DFT results

- amorphous SiO$_2$ on an amorphous InGaZnO$_4$ substrate, O vacancy with 2 N in place of 2 O beside it (charge +2; 1.1 Å into the amorphous InGaZnO4 from the interface; nearest its centre are In at 1.8 Å, N at 2.4 Å and N at 2.4 Å) in a stack: PBEsol on HSE06 geometries (remark: atoms' shifts narrowly missed their lab check; one small model of the interface; includes a wider rearrangement of the stack; an unsure alignment) defect-induced initial-state O 1s CLS of a single atom at 5.1 Å from the centre of the defect -0.04 eV